Computed values

Q: What does r2SCAN+U+rVV10 give for Suzuki-type Br8MnNa6?
A: The conduction-band effective mass is 0.41 mₑ.

Task: estimate the r2SCAN+rVV10 result for BiF8H2Rb (P-1).
Answer: electron density-of-states effective mass 1.7 mₑ, electron effective density of states (Nc) at 300 K 5.7e+19 per cm³, splitting between the lowest and second-lowest conduction bands 4.93 eV, hole effective mass m_h* 5.4 mₑ, m*_DOS,h 12 mₑ and valence-band effective DOS at 300 K 1.1e+21 per cm³

Task: estimate the r²SCAN result for CeF12Pd3Rb2 (R-3m).
Answer: basal-plane hole effective mass 3.0 mₑ

Task: estimate the r2SCAN+U result for Br6NaU (C2).
Answer: E_f -1.5 eV atom⁻¹